Simulation summary

formula & system & method & remark & result \\
\hline
normal-density amorphous SiO2 generated by bond switching & reaction Si-O + H2 → Si-H + H-O of one molecule with one Si-O bond, reaction at the bond whose TS lies lowest of those examined & r²SCAN+rVV10 & barely checked against measurements; the glass is a bond-switching model; probably about 0.2 eV too low, to judge by coupled cluster on molecules; the attacked bond doesn't fully break & activation barrier (from the molecule's lowest state beside the bond) 1.97 eV \\
Ge(111), with one H on each top Ge atom & etch step (*Ge)GeF3 + HF(g) + HF(g) → *GeH + GeF4(g) + HF(g) (HF breaking the last Ge-Ge back bond, with a second HF as the proton's relay; once the site has reacted with 2 HF), 1.25 nm² cell & HSE06-D3(BJ)//r²SCAN+rVV10 & r2SCAN+rVV10 missed its lab check on barriers; other bonds change too & activation barrier (from the adsorbed state) 2.39 eV; transition-state energy (relative to the separated reactants) 1.59 eV \\